r²SCAN+rVV10 predicts that the band of the C-C stretch of CH bonded to two C and Hf (mixed with the rock of CH3 bonded to N; skeletal bend at Hf bonded to five C, two N and O; the lower in wavenumber of 2 such; one mode per cell) at the reacting site before the step O-Hf(C5H5)(NMe2)2* → O-HfH(C5H5)(NMe2)* + MeN=CH2 (earlier: HfCp(NMe2)3 binds at O-H and loses NMe2 as HNMe2) on α-cristobalite SiO2(101) with 4.9 single silanols per nm² (1.6 nm² cell) has a d_avg of the bonds involved in the stretching mode of 1.416 Å, a longitudinal Cartesian force constant between the bonded atoms of 29.0 eV/Å² and a portion of the band attributable to the stated motion of 47 %.

rev-vdW-DF2 predicts that the band of the Si-H stretch of SiH3 bonded to Si (the lower in wavenumber of 2 such; one mode per cell) at the reacting site after the step Si2H6(g) → Si2H5* + H* (at the two atoms of one dimer (bare Si and bare C)) on silicon (001) (clean, 2x1 reconstruction) (2.4 nm² cell) (remark: the product may have lower forms) has a d_avg of the bonds involved in the stretching mode of 1.513 Å.